When Rh(CH3)(PF3)2* + H* -> Rh(PF3)2* + CH4* on Rh (211) is calculated with harmonic transition-state theory on rev-vdW-DF2 (remark: this method missed its lab check on barriers; the barrier may be far too high, as the path may not begin at the reactant's lowest pose), the log10 of the forward rate constant in s⁻¹ at 200 °C, per site at unit coverages is 2.8, the log10 of the forward rate constant in s⁻¹ at 300 °C, per site at unit coverages is 4.7, the log10 of the forward rate constant in s⁻¹ at 400 °C, per site at unit coverages is 5.9 and the lg(k_rev/s⁻¹) at 300 °C, site-normalised, unit coverages is 0.3.
When the reaction CCH2CH2C* + O* → CCH2CHC* + OH* on Ir(211) is calculated with harmonic transition-state theory on optB88-vdW//rev-vdW-DF2 (remark: the same calculation in rev-vdW-DF2 missed its lab check on barriers), the log10 of the forward rate constant in s⁻¹ at 200 °C, per site at unit coverages is 0.0, the log10 of the forward rate constant in s⁻¹ at 300 °C, per site at unit coverages is 2.3, the log10 of the forward rate constant in s⁻¹ at 400 °C, per site at unit coverages is 3.9 and the lg(k_rev/s⁻¹) at 300 °C, site-normalised, unit coverages is 4.0.
When the reaction CH3NHCH* → CH3NHC* + H* on Mo(110) is calculated with harmonic transition-state theory on rev-vdW-DF2 (remark: this method missed its lab check on barriers), the log10(kf/s⁻¹) at 200 °C is 10.5, the log10(kf/s⁻¹) at 300 °C is 11.0, the log10(kf/s⁻¹) at 400 °C is 11.3 and the lg(k_rev/s⁻¹) at 300 °C, site-normalised, unit coverages is 5.3.
When the reaction RuH(PF2)2(PF3)2* → Ru(PF2)2(PF3)2* + H* on Ru(0001) is calculated with harmonic transition-state theory on optB88-vdW//rev-vdW-DF2 (remark: the same calculation in rev-vdW-DF2 missed its lab check on barriers; a bond is so stretched that an adsorbate may be little more than its pieces), the log10(kf/s⁻¹) at 200 °C is 12.7, the log10(kf/s⁻¹) at 300 °C is 12.7 and the log10(kf/s⁻¹) at 400 °C is 12.8.
We ran harmonic transition-state theory on r2SCAN+rVV10//rev-vdW-DF2 on the IrH(PF3)2* → IrH(PF3)* + PF3* step on the Si-terminated IrSi(011) surface, indexed with b < a < c (remark: the same calculation in rev-vdW-DF2 missed its lab check on barriers) and found that its log10(kf/s⁻¹) at 200 °C is -4.7, its log10(kf/s⁻¹) at 300 °C is -1.5, its log10(kf/s⁻¹) at 400 °C is 0.8 and its lg(k_rev/s⁻¹) at 300 °C, site-normalised, unit coverages is 0.4.
We ran harmonic transition-state theory on r2SCAN+rVV10//rev-vdW-DF2 on the surface reaction CH2N_ads → HCN_ads + H_ads on C54-type TiSi2(131) terminated by both Si and Ti atoms (axis convention a < b < c) (remark: the same calculation in rev-vdW-DF2 missed its lab check on barriers) and found that its log10(kf/s⁻¹) at 200 °C is 0.6, its log10(kf/s⁻¹) at 300 °C is 2.7 and its log10(kf/s⁻¹) at 400 °C is 4.3.
When the reaction SiI2N(C(CH3)(NCH(CH3)2))(CH(CH3)2)* → SiIN(C(CH3)(NCH(CH3)2))(CH(CH3)2)* + I* on Ni-terminated δ-Ni2Si(100) (axes b < a < c) is calculated with harmonic transition-state theory on r2SCAN+rVV10//rev-vdW-DF2 (remark: the same calculation in rev-vdW-DF2 missed its lab check on barriers), the log10(kf/s⁻¹) at 200 °C is 9.5, the log10(kf/s⁻¹) at 300 °C is 10.0, the log10(kf/s⁻¹) at 400 °C is 10.3 and the lg(k_rev/s⁻¹) at 300 °C, site-normalised, unit coverages is -1.9.
We ran harmonic transition-state theory on optB88-vdW//rev-vdW-DF2 on the reaction Cu(iPr-amd)* → Cu(CH3CH(CH2)NC(CH3)NCH(CH3)CH3)* + H* on Al-terminated θ-CuAl2(001) precovered with 3.8 CH3 per nm² (1.83 nm² cell, iPr-amd: N,N'-diisopropylacetamidinate) (remark: the same calculation in rev-vdW-DF2 missed its lab check on clean surfaces' barriers; the surface itself rearranges; the layer rearranges into a lower form than its reference; the search may have missed a lower arrangement of the layer; may be too fast, as any rise to the separated fragments isn't counted) and found that its log10(kf/s⁻¹) at 200 °C is -6.1, its log10(kf/s⁻¹) at 300 °C is -2.9 and its log10(kf/s⁻¹) at 400 °C is -0.6.
When AlCl4* → AlCl3* + Cl* on the Al-terminated RuAl(100) surface is calculated with harmonic transition-state theory on r2SCAN+rVV10//rev-vdW-DF2 (remark: the same calculation in rev-vdW-DF2 missed its lab check on barriers), the log10(kf/s⁻¹) at 200 °C is 9.8, the log10(kf/s⁻¹) at 300 °C is 10.4, the log10(kf/s⁻¹) at 400 °C is 10.7 and the lg(k_rev/s⁻¹) at 300 °C, site-normalised, unit coverages is 10.2.
We ran harmonic transition-state theory on rev-vdW-DF2 on the surface reaction Al(CH3CH(CH2)CH3)(CH3O)(ads) → Al(CH3O)(ads) + CH3CH(CH2)CH3(ads) on the Al termination of Al3Ta(110) (remark: this method missed its lab check on barriers; no saddle, and the path may rise further) and found that its log10(kf/s⁻¹) at 200 °C is 1.9, its log10(kf/s⁻¹) at 300 °C is 3.9, its log10(kf/s⁻¹) at 400 °C is 5.3 and its lg(k_rev/s⁻¹) at 300 °C, site-normalised, unit coverages is 11.6.
When splitting of adsorbed cyclo[CH(SiH)CHCHCHCH] into adsorbed Cp and adsorbed SiH on the Si-terminated (10-12) facet of TaSi2 is calculated with harmonic transition-state theory on RPBE//rev-vdW-DF2, the log10(kf/s⁻¹) at 200 °C is 8.4, the log10(kf/s⁻¹) at 300 °C is 9.5, the log10(kf/s⁻¹) at 400 °C is 10.3 and the lg(k_rev/s⁻¹) at 300 °C, site-normalised, unit coverages is 8.1.
We ran harmonic transition-state theory on rev-vdW-DF2 on the reaction Al(CH3CH(CH2)CH3)2(iPr-amd)* → Al(CH3CH(CH2)CH3)(iPr-amd)* + CH3CH(CH2)CH3* on Al/Ni-terminated NiAl(110) (iPr-amd: N,N'-diisopropylacetamidinate) (remark: this method missed its lab check on barriers) and found that its log10(kf/s⁻¹) at 200 °C is 1.3, its log10(kf/s⁻¹) at 300 °C is 3.1, its log10(kf/s⁻¹) at 400 °C is 4.4, its lg(k_rev/s⁻¹) at 300 °C, site-normalised, unit coverages is 0.4 and its log10 of the reactive uptake coefficient per gas-surface collision at T = 300 °C is -6.5.
When isomerization of cyclic CCCHCHCH(ads) to CCHCHCHC(ads) over Al/Co-terminated CoAl (110) is calculated with harmonic transition-state theory on r2SCAN+rVV10//rev-vdW-DF2 (remark: the same calculation in rev-vdW-DF2 missed its lab check on barriers; the slab's lower magnetic state isn't used), the log10(kf/s⁻¹) at 200 °C is 7.2, the log10(kf/s⁻¹) at 300 °C is 8.2 and the log10(kf/s⁻¹) at 400 °C is 8.9.
We ran harmonic transition-state theory on optB88-vdW//rev-vdW-DF2 on MoO2Br2* dissociation to MoOBr2* + O* over the hexagonal MoSi2(10-11) surface with Si termination (remark: the same calculation in rev-vdW-DF2 missed its lab check on barriers) and found that its log10(kf/s⁻¹) at 200 °C is 5.6, its log10(kf/s⁻¹) at 300 °C is 7.0, its log10(kf/s⁻¹) at 400 °C is 7.9, its lg(k_rev/s⁻¹) at 300 °C, site-normalised, unit coverages is 2.1 and its log10 of the reactive uptake coefficient per gas-surface collision at T = 300 °C is 0.0.
When the reaction NH2* + O* → NH* + OH* on Si-terminated PtSi(011) (axes b < a < c) is calculated with harmonic transition-state theory on RPBE//rev-vdW-DF2 (remark: the surface itself rearranges), the log10 of the forward rate constant in s⁻¹ at 200 °C, per site at unit coverages is 9.0, the log10 of the forward rate constant in s⁻¹ at 300 °C, per site at unit coverages is 9.6, the log10 of the forward rate constant in s⁻¹ at 400 °C, per site at unit coverages is 10.0 and the lg(k_rev/s⁻¹) at 300 °C, site-normalised, unit coverages is 12.3.
We ran harmonic transition-state theory on r2SCAN+rVV10//rev-vdW-DF2 on the reaction Ta(N(CH3)2)4(NH)* → Ta(N(CH3)2)4N* + H* on N-terminated ε-TaN(10-11) (remark: the same calculation in rev-vdW-DF2 missed its lab check on barriers) and found that its log10(kf/s⁻¹) at 200 °C is 6.3, its log10(kf/s⁻¹) at 300 °C is 7.4, its log10(kf/s⁻¹) at 400 °C is 8.2 and its lg(k_rev/s⁻¹) at 300 °C, site-normalised, unit coverages is -1.9.
When the reaction C2H5* + O* → C2H4* + OH* on Co(0001) is calculated with harmonic transition-state theory on r2SCAN+rVV10//rev-vdW-DF2 (remark: the same calculation in rev-vdW-DF2 missed its lab check on barriers), the log10 of the forward rate constant in s⁻¹ at 200 °C, per site at unit coverages is 4.4, the log10 of the forward rate constant in s⁻¹ at 300 °C, per site at unit coverages is 5.9, the log10 of the forward rate constant in s⁻¹ at 400 °C, per site at unit coverages is 7.0 and the lg(k_rev/s⁻¹) at 300 °C, site-normalised, unit coverages is 4.6.